We ran GGA-PBEsol on a thin film exposing the (100) face of FeIrB (slab thickness of about 8 Å, indexed in the ordered cell, Fe atoms nearest the surface replaced with Mn) and found that its vacuum work function is 4.77 eV.
When the (100) YCuBi2 surface (P4/nmm, #129) (9.0 Å slab) is calculated with LDA, the vacuum work function is 4.22 eV.
We ran GGA-PBEsol on the (100) ThPt2B2C surface (I4/mmm, #139) (3.8 Å slab) and found that its vacuum work function is 4.47 eV.
We ran r²SCAN+D3(BJ)+SOC on the (11-20) Mo2Ru4CuAl surface (R-3m, #166) (4.3 Å slab) and found that its vacuum work function is 4.85 eV.
We ran HSE on the (111) L12 USn3 surface (5.2 Å slab) (remark: not the ground state) and found that its vacuum work function is 4.03 eV.
When the (11-20) Co4Pd2Ni surface (R3m, #160) (5.1 Å slab) is calculated with r²SCAN, the vacuum work function is 4.48 eV.
When the (110) Hf2InB2 surface (Cmmm, #65) (12.1 Å slab) is calculated with LDA, the vacuum work function is 3.93 eV.
We ran HSE on the (10-10) BaNiGe2 surface (R-3m, #166) (11.7 Å slab) (remark: doubtful) and found that its vacuum work function is 3.36 eV.